Calculated properties

Calculations on nitrogen on the silicon site in B31 NiSi with DFT-r2SCAN (remark: not checked against measurements) yield a lowest principal value of the elastic dipole (positive if it expands the crystal) of -7.8 eV, a middle principal value of the elastic dipole (positive if it expands the crystal) of -6.3 eV and a highest principal value of the elastic dipole (positive if it expands the crystal) of -0.3 eV.
Calculations on a pair made of nitrogen on the carbon site and a vacancy on the silicon sublattice in 4H-SiC (lowest-energy configuration for each charge state) with DD-r2SCAN (remark: not checked against measurements) yield a lowest principal value of the elastic dipole (positive if it expands the crystal) (charge -2, Fermi level at the valence band top) of -4.6 eV, a middle principal value of the elastic dipole (positive if it expands the crystal) (charge -2, Fermi level at the valence band top) of 2.7 eV and a highest principal value of the elastic dipole (positive if it expands the crystal) (charge -2, Fermi level at the valence band top) of 6.8 eV.
Calculations on a pair made of aluminum on the gallium site and nitrogen on the oxygen site in ZnGaInO4 (P2/m) (chemically ordered cations, lowest-energy relaxed structure in each charge state) with DFT-HSE06 (remark: the pair may not be bound; the supercell may bias an open shell's anisotropy; not checked against measurements) yield a lowest principal value of the elastic dipole (positive if it expands the crystal) (charge 0) of -2.1 eV, a middle principal value of the elastic dipole (positive if it expands the crystal) (charge 0) of -1.0 eV and a highest principal value of the elastic dipole (positive if it expands the crystal) (charge 0) of -0.8 eV.
Calculations on a pair made of magnesium on the indium site and a vacancy on the oxygen sublattice in cubic In2O3 (lowest-energy configuration for each charge state) with HSEsol (remark: the supercell may bias an open shell's anisotropy; not checked against measurements) yield a lowest principal value of the elastic dipole (positive if it expands the crystal) (charge +2, Fermi level at the valence band top) of -6.0 eV, a middle principal value of the elastic dipole (positive if it expands the crystal) (charge +2, Fermi level at the valence band top) of -0.6 eV and a highest principal value of the elastic dipole (positive if it expands the crystal) (charge +2, Fermi level at the valence band top) of 2.2 eV.
Calculations on a vacancy on the oxygen sublattice in cubic Y2O3 (lowest-energy configuration for each charge state) with DFT-HSE06 (remark: not checked against measurements) yield a lowest principal value of the elastic dipole (positive if it expands the crystal) (charge 0) of 0.5 eV, a middle principal value of the elastic dipole (positive if it expands the crystal) (charge 0) of 1.5 eV and a highest principal value of the elastic dipole (positive if it expands the crystal) (charge 0) of 2.0 eV.
Calculations on a substitutional silver atom in alpha-Ti (P63/mmc) with DFT-r2SCAN (remark: the same calculation in PBEsol missed its lab check) yield a lowest principal value of the elastic dipole (positive if it expands the crystal) of -1.2 eV, a middle principal value of the elastic dipole (positive if it expands the crystal) of -1.2 eV and a highest principal value of the elastic dipole (positive if it expands the crystal) of 0.6 eV.
Calculations on the hydrogen interstitial in beta-Si3N4 (P63/m) (lowest-energy configuration for each charge state) with DD-r2SCAN (remark: not checked against measurements) yield a lowest principal value of the elastic dipole (positive if it expands the crystal) (charge +1, Fermi level at the valence band top) of 1.6 eV, a middle principal value of the elastic dipole (positive if it expands the crystal) (charge +1, Fermi level at the valence band top) of 4.1 eV and a highest principal value of the elastic dipole (positive if it expands the crystal) (charge +1, Fermi level at the valence band top) of 4.1 eV.
Calculations on a pair made of a substitutional arsenic atom and a substitutional carbon atom in c-Si (lowest-energy configuration for each charge state) with DFT-r2SCAN yield a lowest principal value of the elastic dipole (positive if it expands the crystal) (charge -1, Fermi level at the valence band top) of -16.8 eV, a middle principal value of the elastic dipole (positive if it expands the crystal) (charge -1, Fermi level at the valence band top) of -16.8 eV and a highest principal value of the elastic dipole (positive if it expands the crystal) (charge -1, Fermi level at the valence band top) of 3.9 eV.